Simulation summary

Bi-doped 3C-SiC (F-43m) with 3.7% of the Si sites substituted (1.8×10²¹ cm⁻³), periodic array of neutral dopants, at the undoped r2SCAN lattice, no spin-orbit coupling by HSE06 on r²SCAN geometries (remark: not checked against measurements) => mean energy of the Bi s level in the conduction band (above the valence band edge) 4.63 eV, bottom of the Bi s level in the conduction band (above the valence band edge) 4.50 eV, top of the Bi s level in the conduction band (above the valence band edge) 4.74 eV, filling of the Bi s level in the conduction band 0.0 %, share on Bi of the Bi s level in the conduction band 34 %